- LaScNi2Ga2 (P-3m1), neutral Sc vacancy, 24-atom cell: HSE03 electronic density of states near the Fermi level (within about 0.4 eV) 0.674 states/eV per atom
- rhombohedral BaCaBiBr (R-3m): r2SCAN (remark: doubtful) orientationally averaged effective hole mass (harmonic average) 1.542 m_0
- Mg3Y3IrZn2 (P-62m): r2SCAN heat of formation -0.42 eV atom⁻¹
- tetragonal MgTi (P4/nmm), (101)-oriented surface, thickness t = 16.4 Å: HSE06 (remark: doubtful: it includes the strain energy of another functional's geometry) surface formation energy 1.43 J/m2
- In5Al3As8 (Cm): PBEsol0 theoretical largest gap near EF 1.686 eV, theoretical HOMO-LUMO gap 1.686 eV
- rhombohedral Ir16SiO31 (R3): PBEsol electronic density of states near the Fermi level (within about 0.4 eV) 0.587 states/eV per atom
- TaMo2CN2 (P-6m2), (11-20) surface, 4.3 Å film: r²SCAN+SOC electronic density of states near the Fermi level (within about 0.2 eV) 0.614 states/eV per atom
- HfZrCN (P3m1), (11-20) surface, 8.0 Å film: BEEF-vdW (remark: doubtful: it includes the strain energy of another functional's geometry) surface formation energy 2.86 J/m2
- tetragonal MgWRh6 (P4/mmm), neutral tungsten-on-rhodium antisite (site 1 of 2), 32-site supercell, all Δμ = 0 relative to the elemental phases: r2SCAN E_f 0.72 eV
- tetragonal IrPdZnSn (I-4m2), neutral zinc-on-iridium antisite, 32-site supercell, all Δμ = 0 relative to the elemental phases: r²SCAN+D3(BJ) E_f 1.28 eV
- K3ReH6 (Fm-3m): LAK largest local spin magnetic moment μ_spin 2.088 Bohr magnetons
- monoclinic Zr6C5O (C2/m): BEEF-vdW (remark: doubtful: it includes the strain energy of another functional's geometry) heat of formation -1.27 eV atom⁻¹
- tetragonal Cu2TlInS4 (I-4), titanium dopant on an indium site, 1-in-4 replacement: PET-MAD-S 1.6 (machine-learned potential) substitution energy E_sub -1.54 eV
- triclinic PtInF6 (P-1), neutral fluorine vacancy (site 2 of 3), 32-atom host supercell: r2SCAN avg. 1NN radial relaxation around the defect (+ outward, − inward) -0.396 Å, max. displacement of host atoms 0.795 Å
- Li3In2 (R-3m), (10-11) surface, 7.8 Å film: PBEsol average nearest-neighbour interatomic distance 2.872 Å, vertical distance between the film's topmost and bottommost nuclei 7.534 Å, smallest interatomic separation 2.794 Å
- HfTiNi2Si2 (Pmn21), (100) surface, 5.5 Å film: r2SCAN average nearest-neighbour interatomic distance 2.381 Å, vertical distance between the film's topmost and bottommost nuclei 4.041 Å, smallest interatomic separation 2.239 Å
- YInI6, neutral yttrium-on-indium antisite in a sheet, 32-site supercell, all Δμ = 0 relative to the elemental phases: r²SCAN+D3(BJ) (remark: doubtful: it includes the strain energy of another functional's geometry) E_f -4.22 eV
- tetragonal PtNiCu2 (I-4m2): LDA (remark: doubtful: it includes the strain energy of another functional's geometry) heat of formation -0.06 eV atom⁻¹
- orthorhombic CsRbCdPb (Ama2): HSE12s (remark: doubtful: it includes the strain energy of another functional's geometry) E_mix (ref. Cs2CdPb and Rb2CdPb, both Cmcm) 0.272 meV/atom
- monoclinic ordered Cd0.75Hg0.25Se (Pm), neutral mercury vacancy, 32-site supercell, all Δμ = 0 relative to the elemental phases: WC (remark: doubtful: it includes the strain energy of another functional's geometry) E_f 2.63 eV
- monoclinic NaCoNi2O6 (C2/m), neutral oxygen vacancy (site 2 of 2), 30-site supercell, all Δμ = 0 relative to the elemental phases: r²SCAN+rVV10 E_f 2.65 eV
- orthorhombic Mg2GeO4 (Pbam), (010)-oriented surface, thickness t = 4.5 Å: LDA ionization potential 5.80 eV
- monoclinic ordered Cs0.5Rb0.5TlI2 (P2/m): HSE06 lattice parameter a 9.032 Å, b-axis length 5.210 Å, c-axis length 9.040 Å
- hexagonal Ti6FeGe2 (P-62m), neutral iron-on-germanium antisite, 27-atom host supercell: PBEsol electronic density of states near the Fermi level (within about 0.4 eV) 1.155 states/eV per atom, spin polarization near EF 1.99 %, net μ_spin per cell 1.075 Bohr magnetons, largest local spin magnetic moment μ_spin 1.102 Bohr magnetons
- tetragonal Ti2Ni2Al (P4/mbm), (100)-oriented surface, thickness t = 10.1 Å: MS-B86bl electronic density of states near the Fermi level (within about 0.2 eV) 0.910 states/eV per atom
- CoNi, (001) thin film, t_film ≈ 8 Å, surface ∥ parent {10-11}_hex: OFR2 E_vac − EF 4.89 eV
- cubic Y2RuCo (Fm-3m), (110)-oriented surface, thickness t = 11.8 Å: HSE06 electronic density of states near the Fermi level (within about 0.2 eV) 0.472 states/eV per atom, spin polarization near EF -19.79 %, largest local spin magnetic moment μ_spin 1.812 Bohr magnetons
- rhombohedral NiGeO3 (R-3): r²SCAN+rVV10 (remark: doubtful: it includes the strain energy of another functional's geometry) heat of formation -1.63 eV atom⁻¹
- monoclinic Ag2ZnSiS4 (C2): HSE06 mass per unit volume 4.308 g/cc, average nearest-neighbour interatomic distance 2.273 Å, average bond length from Ag to its 4 closest atoms 2.577 Å; vs experiment: Ag2ZnSiS4 (monoclinic, Pc): density = 4.366 g/cm³ (calculated from X-ray cell)
- PdF5 (C2/c), neutral F vacancy (site 2 of 3), 36-atom cell, Pd-rich: r²SCAN+D3(BJ) E_f -0.07 eV
- rhombohedral KMgZn3Bi3 (R3m): r2SCAN theoretical E_gap 0.00 eV
- orthorhombic SrMg2AsP (Cmmm): HSE06 theoretical E_gap 1.08 eV